Formula	Symmetry	System	Theory	Remark	Result
Fr2KCdF6	I4/m	neutral vacant F site (Va_F) (site 2 of 2), 30-site supercell	r2SCAN+SOC	doubtful: a label or description may not fit the structure that was computed	DOS within ~0.4 eV of EF 0.569 states/eV per atom
K3ScTa2O9	P-3m1	neutral O vacancy (next to 2 Ta), 30-atom cell	optB88-vdW	-	DOS within ~0.4 eV of EF 0.359 states/eV per atom
Ca3MgIn12	P4/mmm	neutral Ca self-interstitial (Ca_i), 32-site supercell	LDA	-	DOS within ~0.4 eV of EF 0.472 states/eV per atom
IrPd3As8	R-3	-	r²SCAN	-	DOS within ~0.4 eV of EF 0.322 states/eV per atom
La2Cu3MnGe4	C222	-	HSE	-	DOS within ~0.4 eV of EF 0.224 states/eV per atom; DOS spin polarization near EF 18.61 %; largest local magnetic moment (spin contribution) 4.210 μ_B
Y2PTe	R-3m	As substituting for P, 14.3% As	r2SCAN-L	-	DOS within ~0.4 eV of EF 0.372 states/eV per atom
Sn2GeSi	P63mc	Sb atom occupying a Sn lattice site (Sb_Sn) (next to 1 Ge and 3 Sn), sublattice concentration 1/16	BLYP	-	DOS within ~0.4 eV of EF 0.248 states/eV per atom
A15 Mo3Ir	-	Hf atom occupying an Ir lattice site (Hf_Ir), sublattice concentration 1/8	GAM	-	DOS within ~0.4 eV of EF 1.046 states/eV per atom
MoPt2SiGe2	Pmc21	-	HSE	-	DOS within ~0.4 eV of EF 0.181 states/eV per atom
LaY2Cu2Al7	C2/m	neutral La antisite on the Al site (La_Al) (6-fold site), 36-site supercell	HSE	-	DOS within ~0.4 eV of EF 0.351 states/eV per atom
Ge6Si3C	I-4m2	N substituting for C, 1 in 5	LDA	-	DOS within ~0.4 eV of EF 0.101 states/eV per atom
Y6PtIn2	P-62m	Ge substituting for In, 1 in 6	AM05	-	DOS within ~0.4 eV of EF 1.334 states/eV per atom